Computed values

At the ωB97M-V//ωB97X-D3(BJ) level, gaseous GaBr2(C2H4) (name: dibromo(ethylene)gallium) (remark: not checked against measurements) shows an adiabatic ionization energy of 6.91 eV. At the B2GP-PLYP-D3(BJ)//ωB97X-D3(BJ) level, gaseous MoO2Cl(OEt) (name: chloro(ethoxo)dioxomolybdenum) (remark: not checked against measurements; the ion is at best metastable) shows an adiabatic ionization energy of 10.48 eV. At the r2SCAN-D4//ωB97X-D3(BJ) level, gaseous BHF2 (name: difluoroborane) (remark: not checked against measurements; DFT may falsely share the charge between the ion's pieces) shows an adiabatic ionization energy (the cation is much stretched) of 12.63 eV. According to ωB97M-V//ωB97X-D3(BJ), gaseous SbCl(NCO) (name: chloro(isocyanato)antimony) (remark: not checked against measurements) has an adiabatic ionization energy of 8.15 eV. At the ωB97M-V//ωB97X-D3(BJ) level, gaseous Fe(CO)2(PH3) (name: dicarbonyl(phosphine)iron) (remark: not checked against measurements; a ground state's spin is unsure) shows an adiabatic ionization energy of 5.91 eV. At the B2GP-PLYP-D3(BJ)//ωB97X-D3(BJ) level, gaseous IrCl2(OH) (name: dichloro(hydroxo)iridium) (remark: not checked against measurements; a ground state's spin is unsure) shows an adiabatic ionization energy of 9.00 eV and an adiabatic electron affinity of 2.84 eV. At the ωB97M-V//ωB97X-D3(BJ) level, gaseous CH3OCH2C(CH3)2 (remark: not checked against measurements) shows an adiabatic ionization energy of 6.52 eV. At the B2GP-PLYP-D3(BJ)//ωB97X-D3(BJ) level, gaseous RhH2Cl (name: chlorodihydridorhodium) (remark: not checked against measurements; a species has a lower, rearranged form; a ground state's spin is unsure; spin-contaminated) shows an adiabatic ionization energy (the cation is rearranged) of 9.38 eV. At the PBE0-D3(BJ)//ωB97X-D3(BJ) level, gaseous Cr(acac)3 (name: tris(acetylacetonato)chromium) (remark: not checked against measurements; a ground state's spin is unsure) shows an adiabatic ionization energy of 7.40 eV, an adiabatic electron affinity of 0.29 eV and an anion vertical detachment energy of 1.91 eV. According to PBE0-D3(BJ)//ωB97X-D3(BJ), gaseous TiF4(CO) (name: carbonyltetrafluorotitanium) (remark: not checked against measurements; DFT may falsely share the charge between the ion's pieces) has an adiabatic ionization energy (the cation is in loosely held pieces) of 12.07 eV. At the ωB97M-V//ωB97X-D3(BJ) level, gaseous Ni (name: nickel atom) (remark: not checked against measurements) shows an adiabatic ionization energy of 7.50 eV. According to r2SCAN-D4//ωB97X-D3(BJ), gaseous GeCl3(NEt2) (name: trichloro(diethylamino)germane) (remark: not checked against measurements; the ion is at best metastable) has an adiabatic ionization energy of 7.98 eV. According to PBE0-D3(BJ)//ωB97X-D3(BJ), gaseous RuBr2(CO)2 (name: dibromodicarbonylruthenium) (remark: not checked against measurements; a ground state's spin is unsure) has an adiabatic ionization energy of 8.98 eV. At the ωB97M-V//ωB97X-D3(BJ) level, gaseous AlF(NH2)2 (name: diamidofluoroaluminium) (remark: not checked against measurements) shows an adiabatic ionization energy of 9.55 eV. At the ωB97M-V//ωB97X-D3(BJ) level, gaseous HfCl3(SMe2) (name: trichloro(dimethyl sulfide)hafnium) (remark: not checked against measurements) shows an adiabatic ionization energy of 5.76 eV. At the ωB97M-V//ωB97X-D3(BJ) level, gaseous FeCl(CO)3 (name: tricarbonylchloroiron) (remark: not checked against measurements; far from the other functionals; a ground state's spin is unsure) shows an adiabatic ionization energy of 7.40 eV.